DFT results

Compound & System & Method & Mean length of the Si atom's bonds to the host (in the second atomic layer (a fourfold site)) [Å] & Mean length of the Si atom's bonds to the host (in the second atomic layer (a threefold site)) [Å] & d̄_Si-host, fourth atomic layer [Å] & Mean Si-host bond distance (Si in the 6th atomic layer) [Å] \\
\hline
bare InAs(001)-β2(2×4) & neutral Si atom on In's site, surface supercell of 2.96 nm² & r²SCAN+rVV10 & 2.43 & 2.39 & 2.39 & 2.40 \\